Calculated properties

DFT-LDA gives ordered Mg0.25Cd0.25Zn0.5O (I-4m2) a C13 of 134.3 GPa, a C33 of 316.6 GPa, a C44 of 82.33 GPa, a Hill-averaged Poisson ratio of 0.308, a polycrystalline longitudinal sound velocity of 6.656 km s⁻¹ and a v_t (polycrystal) of 3.506 km s⁻¹.
GGA-PBEsol gives KAgTe (P63/mmc) a C13 of 11.09 GPa, a C33 of 23.00 GPa, a C44 of 11.49 GPa, a Hill-averaged Poisson ratio of 0.257, a polycrystalline longitudinal sound velocity of 3.140 km s⁻¹ and a v_t (polycrystal) of 1.796 km s⁻¹.
rVV10 gives ordered In0.75Ga0.25S (R3m) a C13 of 15.21 GPa, a C33 of 39.49 GPa, a C44 of 10.46 GPa and a Hill-averaged Poisson ratio of 0.276.
GGA-PBEsol gives LiYSTe (P3m1) a C13 of 25.31 GPa, a C33 of 56.05 GPa, a C44 of 7.62 GPa, a Hill-averaged Poisson ratio of 0.337, a polycrystalline longitudinal sound velocity of 3.870 km s⁻¹ and a v_t (polycrystal) of 1.919 km s⁻¹.
GGA-PBEsol gives Cs4ZnSb2 (R-3m) a C13 of 5.31 GPa, a C33 of 27.52 GPa, a C44 of 2.77 GPa, a Hill-averaged Poisson ratio of 0.316, a polycrystalline longitudinal sound velocity of 2.098 km s⁻¹ and a v_t (polycrystal) of 1.087 km s⁻¹.
HSE06 hybrid DFT gives LaCuGa2 (R-3m) a C13 of 42.76 GPa, a C33 of 117.0 GPa, a C44 of 51.86 GPa, a Hill-averaged Poisson ratio of 0.240, a polycrystalline longitudinal sound velocity of 4.514 km s⁻¹ and a v_t (polycrystal) of 2.639 km s⁻¹.
rVV10 gives TeAsF (P3m1) (remark: doubtful: it relaxed to a cell whose proportions differ from the given one's by over 8%) a C13 of 34.31 GPa, a C33 of 41.13 GPa, a C44 of 17.88 GPa and a Hill-averaged Poisson ratio of 0.309.
SOGGA gives Zr2AgCd (P4/mmm) a C13 of 96.80 GPa, a C33 of 162.3 GPa, a C44 of 77.27 GPa and a Hill-averaged Poisson ratio of 0.345.
GGA-PBEsol gives ordered LiMg0.5Cd0.5Sb (P-4m2) a C13 of 27.29 GPa, a C33 of 66.96 GPa, a C44 of 29.13 GPa, a Hill-averaged Poisson ratio of 0.244, a polycrystalline longitudinal sound velocity of 4.059 km s⁻¹ and a v_t (polycrystal) of 2.363 km s⁻¹.
rev-vdW-DF2 predicts that ZnGeS2 (P3m1) has a C13 of 33.63 GPa, a C33 of 80.88 GPa, a C44 of 26.78 GPa and a Hill-averaged Poisson ratio of 0.283.
GGA-PBEsol gives InScZnO4 (R3m) a C13 of 96.17 GPa, a C33 of 227.2 GPa, a C44 of 51.86 GPa, a Hill-averaged Poisson ratio of 0.347, a polycrystalline longitudinal sound velocity of 6.448 km s⁻¹ and a v_t (polycrystal) of 3.118 km s⁻¹.
HISS gives Hf2PdIn (P4/mmm) a C13 of 107.7 GPa, a C33 of 181.2 GPa, a C44 of 55.77 GPa, a Hill-averaged Poisson ratio of 0.359, a polycrystalline longitudinal sound velocity of 3.796 km s⁻¹ and a v_t (polycrystal) of 1.782 km s⁻¹.
GGA-PBEsol predicts that Bi2ScAlO6 (R-3) has a C13 of 53.28 GPa, a C33 of 221.4 GPa, a C44 of 66.22 GPa, a Hill-averaged Poisson ratio of 0.244, a polycrystalline longitudinal sound velocity of 5.336 km s⁻¹ and a v_t (polycrystal) of 3.104 km s⁻¹.
HSE06 hybrid DFT gives TaVNbRu (P4mm) a C13 of 155.0 GPa, a C33 of 363.9 GPa, a C44 of 80.90 GPa, a Hill-averaged Poisson ratio of 0.331, a polycrystalline longitudinal sound velocity of 5.567 km s⁻¹ and a v_t (polycrystal) of 2.798 km s⁻¹.
rVV10 predicts that Ba3Bi2Se6 (R-3m) has a C13 of 29.80 GPa, a C33 of 53.91 GPa, a C44 of 29.46 GPa and a Hill-averaged Poisson ratio of 0.277.
GGA-PBEsol predicts that Fe2Co3Pd (P4mm) has a C13 of 194.0 GPa, a C33 of 254.6 GPa, a C44 of 132.9 GPa, a largest on-site spin moment of 2.790 μB, a Hill-averaged Poisson ratio of 0.329 and a polycrystalline longitudinal sound velocity of 5.851 km s⁻¹.
SG4 gives BeZnS2 (I-42d) a C13 of 66.97 GPa, a C33 of 123.6 GPa, a C44 of 61.58 GPa, a Hill-averaged Poisson ratio of 0.273, a polycrystalline longitudinal sound velocity of 6.550 km s⁻¹ and a v_t (polycrystal) of 3.658 km s⁻¹.
DFT-LDA gives Cs2Ge2O3 (R-3m) a C13 of 6.44 GPa, a C33 of 39.92 GPa, a C44 of 12.13 GPa, a Hill-averaged Poisson ratio of 0.215, a polycrystalline longitudinal sound velocity of 3.659 km s⁻¹ and a v_t (polycrystal) of 2.205 km s⁻¹.
GGA-PBEsol gives ordered Cs0.5K0.5LaO2 (P-6m2) a C13 of 30.90 GPa, a C33 of 104.8 GPa, a C44 of 16.50 GPa, a Hill-averaged Poisson ratio of 0.306, a polycrystalline longitudinal sound velocity of 4.545 km s⁻¹ and a v_t (polycrystal) of 2.404 km s⁻¹.
GGA-PBEsol gives TaPd2Al (P4/mmm) a C13 of 175.0 GPa, a C33 of 259.9 GPa, a C44 of 121.6 GPa, a Hill-averaged Poisson ratio of 0.328, a polycrystalline longitudinal sound velocity of 5.102 km s⁻¹ and a v_t (polycrystal) of 2.583 km s⁻¹.
HSE06 hybrid DFT predicts that ZnZrNi2 (P4/mmm) has a C13 of 114.8 GPa, a C33 of 204.3 GPa, a C44 of 35.07 GPa and a Hill-averaged Poisson ratio of 0.367.
GGA-PBEsol gives Ba4N2FBr (R-3m) a C13 of 32.71 GPa, a C33 of 77.08 GPa, a C44 of 21.75 GPa, a Hill-averaged Poisson ratio of 0.304, a polycrystalline longitudinal sound velocity of 3.700 km s⁻¹ and a v_t (polycrystal) of 1.962 km s⁻¹.
rev-vdW-DF2 gives Sn2PtSe6 (P-31m) a C13 of 17.76 GPa, a C33 of 24.49 GPa, a C44 of 8.21 GPa and a Hill-averaged Poisson ratio of 0.263.
GGA-PBEsol gives CuAgZnSiS4 (I-4) a C13 of 70.68 GPa, a C33 of 108.5 GPa, a C44 of 37.86 GPa, a Hill-averaged Poisson ratio of 0.346, a polycrystalline longitudinal sound velocity of 5.273 km s⁻¹ and a v_t (polycrystal) of 2.559 km s⁻¹.